DFT results

mBEEF predicts that tetragonal LaY5Al4 (space group P4/mmm) has a mean density of states in a window of roughly ±0.2 eV centred on E_F of 0.541 states/eV per atom. PBEsol predicts that trigonal NaCu3SSe (space group P3m1) (remark: doubtful) has a mean electronic dielectric constant ε_∞ of 7.694 and a polarization-averaged long-wavelength refractive index of 2.774. BEEF-vdW gives orthorhombic K2InLiTeSe (space group I2_12_12_1) (on the lattice of K2NaLiTeSe) a mean density of states in a window of roughly ±0.4 eV centred on E_F of 0.178 states/eV per atom. SCAN gives trigonal TiV2S3Se3 (space group P3m1) a net magnetic moment μ of 0.23 μB/atom. PET-OMat-S (machine-learned potential) predicts that rhombohedral CsOsF6 (cesium hexafluoroosmate(V)) (space group R-3) (+1.5% uniaxial strain along [1-100]) has a volume of 19.8 A^3/atom. r2SCAN50 predicts that tetragonal ordered Mg0.25Hg0.25Zn0.5Se (space group P-4m2) (-4.5% biaxial strain in the (001) plane, other dimensions held) has a calculated smallest direct gap of 4.337 eV. r2SCAN predicts that In3GaBNP4 (space group Cm) has a formation energy from the elements of -0.19 eV per atom. PBEsol predicts that L12 MnNi3 (space group Pm-3m) (-0.8% biaxial strain in the (001) plane) has a min. optical phonon freq. at Γ (imag. as negative) of 221.6 cm^-1. PET-MAD-S 1.6 (machine-learned potential) predicts that trigonal RhCu2Al2 (space group P3m1) has a volume of 14.3 A^3/atom. PBEsol predicts that tetragonal NaGaSe2 (space group I-42d) has an a of 6.653 Å, a unit-cell edge length c of 9.422 Å, a crystal density of 3.992 g/cm^3 and a nearest-neighbor distance averaged over all atoms of 2.527 Å. r2SCAN predicts that trigonal YAgSe2 (space group P3m1) has a static k value of 14.0. r2SCAN+D4 gives tetragonal ordered Mg0.2Cd0.8S (space group I-4m2) (remark: doubtful: it includes the strain energy of another functional's geometry) a formation energy from the elements of -1.00 eV per atom. PET-OMAD-S (machine-learned potential) predicts that MgCdSi2Sb2As2 (space group C2) has an arithmetic mean of the Voigt and Reuss shear moduli of 22.35 GPa, a polycrystalline Young's modulus (Hill) of 58.81 GPa, a frequency of the highest optical mode at Γ in the computed cell of 357.1 cm^-1, a mixing enthalpy with respect to I-4 MgCdSi2As4 and I-4 MgCdSi2Sb4 of 19.18 meV/atom, a ν_VRH of 0.316 and an aggregate compressional wave velocity V_P of 4.250 km s⁻¹. MACE-MPA-0 (machine-learned potential) predicts that rhombohedral NbV2C2 (space group R-3m) (remark: without LO-TO splitting) has a highest Γ-point phonon frequency of 544 cm^-1. r2SCAN gives InAl3P3As (space group Pmm2) (-0.75% biaxial strain in the (001) plane) a d_max from In to its first coordination shell of 2.527 Å and a perpendicular strain ε_⊥ along the (001) normal of 0.751 %. GFN1-xTB (tight binding) predicts that tetragonal ordered PbS0.25Se0.5Te0.25 (space group P4/mmm) (-1% biaxial strain in the (001) plane) has an E(ε) − E(0) of 4.974 meV/atom and a ⟨σ_∥⟩ (tension positive) of -3.042 GPa.